r²SCAN+rVV10 with HSE06 band edges gives KNO3(11-20) (R3m)/Ba2ZnSb2(010) (Ibam) an Ev(film) - Ev(substrate) of -4.64 eV and an Ec(film) - Ec(substrate) of -0.202 eV.
r²SCAN+rVV10 with HSE06 band edges gives Pb2ZrTiO6(100) (I4mm) [perovskite (110)]/Na2S5(110) (Pnma) an Ev(film) - Ev(substrate) of -1.03 eV.
r²SCAN+rVV10 with HSE06 band edges predicts that Te(10-10) (P3_121)/La2O2Se(0001) (P-3m1) has an Ev(film) - Ev(substrate) of 0.412 eV and an Ec(film) - Ec(substrate) of -2.44 eV.
r²SCAN+rVV10 with HSE06 band edges gives Li3N(11-20) (P6/mmm)/K2S3(110) (Cmc2_1), lattice match 2 an Ev(film) - Ev(substrate) of 1.34 eV and an Ec(film) - Ec(substrate) of 0.976 eV.
r²SCAN+rVV10 with HSE06 band edges predicts that I23 Bi12GeO20(100) on R-3m BaSiF6(10-10) has an Ev(film) - Ev(substrate) of 3.41 eV and an Ec(film) - Ec(substrate) of -3.54 eV.
r²SCAN+rVV10 with HSE06 band edges predicts that ZrCl2(0001) (R3m)/BaSnO3(100) (Pm-3m) has an Ev(film) - Ev(substrate) of 1.86 eV and an Ec(film) - Ec(substrate) of 0.643 eV.
r²SCAN+rVV10 with HSE06 band edges predicts that Pmc21 ScAlN2(010) [wurtzite (10-10)] on R-3m SrZrN2(10-14) has an Ev(film) - Ev(substrate) of -0.580 eV and an Ec(film) - Ec(substrate) of 2.48 eV.
r²SCAN+rVV10 with HSE06 band edges gives C2/c SrGa4O7(100) on P42/mnm TiO2(100) an Ev(film) - Ev(substrate) of 0.506 eV and an Ec(film) - Ec(substrate) of 1.51 eV.
r²SCAN+rVV10 with HSE06 band edges predicts that P213 RuSi(100) on I-42d AgGaTe2(101) has an Ev(film) - Ev(substrate) of 0.328 eV and an Ec(film) - Ec(substrate) of -0.0342 eV.
r²SCAN+rVV10 with HSE06 band edges gives P42/nmc HfO2(001) on I222 Ag2BaSnS4(001) an Ev(film) - Ev(substrate) of -3.43 eV and an Ec(film) - Ec(substrate) of 1.55 eV.
r²SCAN+rVV10 with HSE06 band edges gives Ca2GeO4(101) (Pnma)/HgCdTe2(001) (P-4m2) [zincblende (100)] an Ev(film) - Ev(substrate) of -1.96 eV and an Ec(film) - Ec(substrate) of 3.06 eV.
r²SCAN+rVV10 with HSE06 band edges predicts that Pbam Bi2Al4O9(100) on P21/m TiS3(10-1) has an Ev(film) - Ev(substrate) of -0.266 eV and an Ec(film) - Ec(substrate) of 2.51 eV.